At the r2SCAN level, Pt2PdGa in P4/mmm shows a formation energy from the elements of -0.46 eV atom⁻¹.

According to r2SCAN, lead hafnate (PbHfO₃) in R3c, #161 has a formation energy from the elements of -2.76 eV atom⁻¹.

At the r2SCAN level, aluminium oxyfluoride (AlOF) in P2₁/c, #14 shows a formation energy from the elements of -3.50 eV atom⁻¹.

At the r2SCAN level, Mg₄Rh₃PtAl in I4mm, #107 shows a formation energy from the elements of -0.73 eV atom⁻¹.

At the r2SCAN level, CaRu₂B₂ in Fddd, #70 shows a formation energy from the elements of -0.40 eV atom⁻¹.

According to r2SCAN+U, NaNi2MnO6 in R3 has a formation energy from the elements of -1.24 eV atom⁻¹.

At the r2SCAN level, lithium hexafluorohafnate (Li₂HfF₆) in P3̄1m, #162 shows a formation energy from the elements of -3.74 eV atom⁻¹.

According to r2SCAN, LaCoGe₃ in I4mm, #107 has a formation energy from the elements of -0.57 eV atom⁻¹.

At the r2SCAN level, LaTi2Rh2 in P4/nmm shows a formation energy from the elements of -0.66 eV atom⁻¹.

At the PBE level, Ca₃SbO in Pm3̄m, #221 shows a formation energy from the elements of -1.61 eV atom⁻¹.

At the r2SCAN level, NaSiBO4 in P63 shows a formation energy from the elements of -2.70 eV atom⁻¹.

At the r2SCAN level, LiLa₂CCl₂ in P3̄m1, #164 shows a formation energy from the elements of -1.52 eV atom⁻¹.

According to r2SCAN, Pb₃ZnTi₃Ge₂O₁₄ in P321, #150 has a formation energy from the elements of -2.23 eV atom⁻¹.

According to r2SCAN, BaAgSF in P4/nmm, #129 has a formation energy from the elements of -2.28 eV atom⁻¹.

According to r2SCAN+rVV10, Ba₂ZnBr₂Cl₄ in P2₁, #4 has a formation energy from the elements of -2.33 eV atom⁻¹.

At the PBE level, C15 LaRh₂ shows a formation energy from the elements of -0.68 eV atom⁻¹.

At the r2SCAN level, Ba5B3CN5 in I4mm shows a formation energy from the elements of -0.98 eV atom⁻¹.

At the r2SCAN+rVV10 level, NaTl₂F₄ in C2/m, #12 shows a formation energy from the elements of -2.25 eV atom⁻¹.

According to r2SCAN, TbNi3B2 in P6/mmm has a formation energy from the elements of -0.46 eV atom⁻¹.

According to r2SCAN, BaCdOSe in P6₃mc, #186 has a formation energy from the elements of -1.88 eV atom⁻¹.

At the r2SCAN level, 1T-Sc₂CCl₂ in P3̄m1, #164 shows a formation energy from the elements of -1.82 eV atom⁻¹.

According to r2SCAN+rVV10, cadmium pyrovanadate (Cd₂V₂O₇) in Fd3̄m, #227 has a formation energy from the elements of -2.12 eV atom⁻¹.

According to PBEsol, Co2TaSn in Fm-3m has a formation energy from the elements of -0.16 eV atom⁻¹.

According to r2SCAN+rVV10, zirconium nitride fluoride (ZrNF) in R3̄m, #166 has a formation energy from the elements of -2.76 eV atom⁻¹.